{"compound": "diamond (C)", "system": "iridium substitutional (Ir(C)), charge 0, spin 1/2, about C3v symmetry, nucleus: C with 3 C at 1.50 Å and 1 Ir at 1.84 Å, 1.84 Å from the atom with the most spin", "method": "r2SCAN on HSE06 geometries", "remark": "in a test radical the isotropic part was over 25% off the all-electron value", "isotropic ¹³C hyperfine coupling a [MHz]": 66.9, "axial ¹³C hyperfine coupling b (A∥ = a + 2b) [MHz]": 36.2}
{"compound": "4H-SiC", "space_group": "No. 186", "system": "vanadium-for-silicon substitution next to an aluminum-for-silicon substitution, 4H polytype, charge -1, spin 1/2, on the hexagonal site of Si and the quasi-cubic site of Si, about Cs symmetry, nucleus: C with 3 Si at 1.86 to 1.88 Å and 1 V at 1.98 Å, 1.98 Å from the atom with the most spin", "method": "DD-PBE0 on HSE06 geometries", "isotropic ¹³C hyperfine coupling a [MHz]": -16.6, "axial ¹³C hyperfine coupling b (A∥ = a + 2b) [MHz]": -0.88, "net spin on the atom (in its Voronoi cell) [electrons]": -0.008}
{"compound": "c-BN", "system": "carbon-for-boron substitution next to a carbon-for-boron substitution (C(B)–C(B)), charge +1, spin 1/2, about Cs symmetry, nucleus: C with 3 N at 1.45 Å, part of the defect and with the most spin", "method": "PBEsol on HSE06 geometries", "isotropic ¹³C hyperfine coupling a [MHz]": 147, "axial ¹³C hyperfine coupling b (A∥ = a + 2b) [MHz]": 66.9, "net spin on the atom (in its Voronoi cell) [electrons]": 0.518}